## MgB$_2$H$_8$ in P4$_2$nm
DFT-r2SCAN results
calculated band-gap energy: 5.82 eV

## LaZr$_3$Si$_4$ in Pm, (001) in-plane biaxial strain of -2.25%, no out-of-plane cell relaxation
DFT-r2SCAN results
mean distance to the closest neighbouring atom: 2.594 Å
d$_{min}$(Si–first shell): 2.414 Å
longest Si–neighbour distance in the first coordination sphere: 3.149 Å

## PdNi$_3$Si$_4$ in Pm
DFT-PBE results
density of electronic states g(E) within roughly 0.2 eV on either side of the Fermi level: 0.311 states/eV per atom

## PtNi$_3$Si$_4$ in R3
DFT-r2SCAN results
atomic volume: 12.0 Å^3/atom